compound & symmetry & system & functional & result \\
\hline
orthorhombic VTi$_{3}$Si$_{4}$ & Pmmm, no. 47 & under biaxial strain of +1% in the (001) plane, other dimensions fixed & DFT (r2SCAN) & density of electronic states g(E) within roughly 0.2 eV on either side of the Fermi level 0.600 states/eV per atom; strain energy E$_{s}$ 2.554 meV per atom; average in-plane normal stress (+ tensile, − compressive) 2.821 GPa \\
MnFePBr & - & sheet & DFT (PBEsol) & density of electronic states g(E) within roughly 0.2 eV on either side of the Fermi level 0.627 states/eV per atom; spin polarization P close to the Fermi level 57.34 %; largest local magnetic moment (spin contribution) 2.283 μ_B \\